Computed values

- adsorbate-free Mo(110) against non-crystalline Si3N4 with 4.3 NH2 and 4.3 NH per square nanometre, initial uptake of tetrakis(dimethylamido)molybdenum after the inhibitor aniline (100 Pa; a layer with a one-molecule gap in each cell wherever it stays), precursor at 10 Pa: transition-state theory on r2SCAN+rVV10 (no better than guessing on published processes) (remark: this method missed its lab check on sticking probabilities; first steps on ideal surfaces, not a film's selectivity; one patch of a glass that a learned potential made; the reference surface relaxed to a lower form; the slab has a lower form; this approach missed its lab check on selectivity; uptake on Mo(110) may be too high) log10 of the uptake selectivity for Mo(110) over Si3N4 (ratio of rates) at 150 °C 5.2, log10 of the uptake selectivity for Mo(110) over Si3N4 (ratio of rates) at 250 °C 4.0, log10 of the uptake selectivity for Mo(110) over Si3N4 (ratio of rates) at 350 °C 2.9